Crystal & Symmetry & System & Functional & Remark & Result & lab value \\
\hline
rocksalt LaS & - & - & r2SCAN+rVV10 & - & magnetization M 0.00 μB/atom & - \\
chalcopyrite AlCuTe$_2$ & - & - & HSE06 & - & calculated band gap E$_g$ 2.22 eV & band gap 2.06 eV (chalcopyrite, 300 K) \\
Ti$_2$P(10$\bar{1}$0) & P$\bar{6}$2m, hexagonal & - & r2SCAN & on (10−10), next to Ti & r²SCAN co-adsorption energy of adjacent H$_2$O fragments -3.94 eV & - \\
CdHf$_2$C & P6$_3$/mmc, hexagonal & - & r2SCAN & - & magnetization M 0.00 μB/atom & - \\
Li2AgF4 & C2/c & - & r2SCAN & - & highest magnetic moment on any atom 0.57 Bohr magnetons; net magnetization 0.00 T; energy by which FM order is favored over the best competing order -3 meV per magnetic atom & - \\
RhLa$_2$Si(001) & Amm2, orthorhombic & - & RPA, on RPBE's structures & - & H adsorption energy (RPA) -0.76 eV & - \\
Na$_5$H$_7$Se$_4$O$_{18}$ & P$\bar{1}$, triclinic & - & r2SCAN & - & compression modulus 35 GPa & - \\
AlGa$_2$InO$_6$(011) & Pna2$_1$, orthorhombic & - & r2SCAN & - & surface energy σ 1.17 J m⁻² & - \\
wurtzite-stannite Cu2HgGeS4 & Pmn21 & interstitial O & the study of a defect (r2SCAN, against HSE06's band edges) & - & E$_f$(defect) at E$_F$ = (E$_V$ + E$_C$)/2 for the most favorable chemical potentials 2.37 eV; interstitial formation energy at mid-gap (elemental reference) -0.24 eV & - \\
InTaRu$_2$ & P4/mmm, tetragonal & - & r2SCAN & - & mass density 12.85 g cm⁻³; E$_{hull}$ (compound itself excluded from the hull) 16 meV atom⁻¹; E$_{coh}$ per atom 6.15 eV atom⁻¹; electronic density of states at the Fermi level N(E$_F$) 0.27 per eV per atom & - \\
RuHf$_8$Te$_6$ & Pmmn, orthorhombic & - & r2SCAN & - & ΔE$_f$ -0.75 eV atom⁻¹ & - \\
ZrMo2O8 & C2/m & - & HSE06 & - & calculated band gap E$_g$ 4.28 eV & - \\